1. BiGaO₃ [Cm, no. 8]: LDA (remark: doubtful: the cell is unstable against strain in DFT) modulus of rigidity (Hill average) 43.99 GPa, Hill-averaged Young's modulus 118.0 GPa, isotropic Poisson ratio (VRH) 0.342, longitudinal sound velocity vl (polycrystalline) 4.595 km s⁻¹, isotropic aggregate VS 2.254 km s⁻¹, Debye characteristic temperature from elastic data 324.5 K
2. AsCs₄Na₂P [P6̄m2, no. 187]: PET-OMat-S+D3(BJ) (machine-learned potential) modulus of rigidity (Hill average) 7.51 GPa, Hill-averaged Young's modulus 18.47 GPa, elastic modulus C11 28.75 GPa, elastic modulus C12 10.32 GPa, elastic modulus C13 8.37 GPa, elastic modulus C33 9.44 GPa
3. AlO₃Pb [P3̄1m, no. 162]: PBEsol modulus of rigidity (Hill average) 33.01 GPa, Hill-averaged Young's modulus 87.08 GPa, elastic modulus C11 192.0 GPa, elastic modulus C12 60.84 GPa, elastic modulus C13 34.10 GPa
4. Ta₂W₃Zr [P4/mmm, no. 123]: SevenNet-0 (machine-learned potential) modulus of rigidity (Hill average) 34.03 GPa, Hill-averaged Young's modulus 97.12 GPa, elastic modulus C11 269.8 GPa, elastic modulus C12 200.5 GPa, elastic modulus C13 201.9 GPa, elastic modulus C33 248.6 GPa